Computed values

## Ga2AlAs2Sb (I-4m2)
DFT-PBE results
formation energy: -0.3 eV atom⁻¹

## K2AgBiI6 (Fm-3m)
PET-OMAD-S (machine-learned potential) results
formation energy: -0.9 eV atom⁻¹

## ordered Mg$_{0.5}$Zn$_{0.5}$F$_{2}$ (P$\bar{4}$2$_{1}$m)
DFT (LDA) results
remark: doubtful: it includes the strain energy of another functional's geometry
formation energy: -3.1 eV atom⁻¹

## SrAgSF (P4/nmm)
BLYP results
remark: doubtful: it includes the strain energy of another functional's geometry
formation energy: -2.2 eV atom⁻¹

## ordered AlAs$_{0.5}$P$_{0.5}$ (P$\bar{4}$m2)
DFT-PBE results
formation energy: -0.6 eV atom⁻¹

## ordered Li$_{0.5}$Na$_{0.5}$InSe$_{2}$ (I$\bar{4}$)
DFT-PBEsol results
formation energy: -0.8 eV atom⁻¹

## YScN$_{2}$ (P4/mmm)
SevenNet-0 (machine-learned potential) results
formation energy: -1.8 eV atom⁻¹

## Mn$_{2}$Ir$_{3}$Pt$_{3}$B$_{2}$ (P4mm)
DFT-r2SCAN results
formation energy: -0.2 eV atom⁻¹